Crystal, Space group, Case, Functional, Remark, Workfunction [eV]
Yb₂Si₂O₇ (ytterbium disilicate), -, "(110)-cut slab, about 11 Å thick, with S for the outermost O", DFT (PBEsol), -, 6.44
(101) Nb₄GaGe surface, "P4/mcc, no. 124", 4.0 Å film, DFT (PBEsol), -, 4.35
Hf2NiP, P21/m, "(010) surface, 3.6 Å film", DFT-LDA, -, 3.61
TaCu2, P6/mmm, "(11-20) surface, 6.3 Å film", r2SCAN+SOC, -, 4.97
(101̄0) Hf₂GaN surface, "P6₃/mmc, no. 194", 5.5 Å film, rev-vdW-DF2, -, 4.33
Rh3Ga2Al2, R-3m, "(0001) surface, 13.5 Å film", GAM, doubtful, 4.38
(112̄0) SrCuAs surface, "P6̄m2, no. 187", 6.2 Å film, DFT (PBEsol), -, 3.50
AlBiSe, -, "substitutional lead impurity at the bismuth site in a sheet, 1 in 12", DFT-LDA, -, 4.28
(0001) TaW₂Mo₂ surface, "R3̄m, no. 166", 13.7 Å film, DFT-LDA, -, 3.83
V₂Te₃, -, "substitutional bismuth impurity at the tellurium site (site 1 of 3) in a sheet, 8.33% Bi", DFT (PBEsol), doubtful, 4.52
(101̄0) La₃PdGa₃Ge₂ surface, "P6̄2m, no. 189", 6.3 Å film, DFT (PBEsol), -, 2.81
HfNbPd, -, "(100)-cut slab, about 8 Å thick (on the ordered crystal's own axes)", vdW-DF3-opt1, -, 3.94
(001) Hf₂IrPd surface, "Cmcm, no. 63", 8.6 Å film, r2SCAN+SOC, -, 4.15
RuAl8, -, "(100) film, about 13 Å thick ({110} on the underlying cubic axes), with Ga for the outermost Al", DFT (PBEsol), -, 4.22
(001) VMo₂ surface, "P2₁/m, no. 11", 14.9 Å film, r2SCAN meta-GGA, -, 4.07
(112̄0) SrCaAu₂Zn₂ surface, "P3̄m1, no. 164", 6.8 Å film, DFT (PBEsol), -, 3.37
(110) Fe₂CoPtB₂ surface, "Fmm2, no. 42", 7.4 Å film, HISS, "doubtful: the run may have ended in a false, metastable or unconverged electronic or spin state", 4.45
FePd₂O₆, -, "substitutional platinum impurity at the palladium site in a sheet, 1 in 8", MS-B86bl, doubtful, 6.92
(110) ScPdAg surface, "I4mm, no. 107", 9.7 Å film, mBEEF, -, 3.84
(100) NpPd₂Si₂ surface, "I4/mmm, no. 139", 6.0 Å film, DFT (PBEsol), not the ground state, 4.06
NaLiNb2Se4, P-3m1, "(10-10) surface, 12.1 Å film", DFT (PBEsol), -, 4.25
FeCo2, C2/m, "(001) surface, 7.9 Å film", HISS, -, 3.58
(110) Ta₅Mo surface, "P4/mmm, no. 123", 6.9 Å film, HISS, -, 4.97
TaWO₄, "Cm, no. 8", "2D slab, 2 layers", v2-sregTM, -, 7.26
CdCoOS, -, "(100)-cut slab, about 11 Å thick (on the ordered crystal's own axes)", r2SCAN meta-GGA, -, 4.64
(100) D022 niobium trialuminide surface, -, 3.8 Å film, r2SCAN meta-GGA, -, 4.22
HfCoAl₂, -, "(001)-cut slab, about 13 Å thick (on the ordered crystal's own axes)", DFT (PBEsol), -, 4.00
(100) BaMgAg₂In surface, "I4̄m2, no. 119", 4.5 Å film, HISS, -, 2.83
(010) In₂Al surface, "Fddd, no. 70", 9.7 Å film, r2SCAN+rVV10, -, 4.12
NbNi₈, -, "(100)-cut slab, about 11 Å thick ({110} on the underlying cubic axes), with Pd for the outermost Ni", DFT-LDA, doubtful, 5.04
TiNb₂Ga₂, -, "(100)-cut slab, about 14 Å thick (on the ordered crystal's own axes)", DFT (PBEsol), "doubtful: the cells may be in different spin or electronic states, so their differences needn't come from the stated change", 3.99
(101̄1) Ca₄S₃ surface, "R3̄m, no. 166", 10.2 Å film, r2SCAN meta-GGA, -, 3.75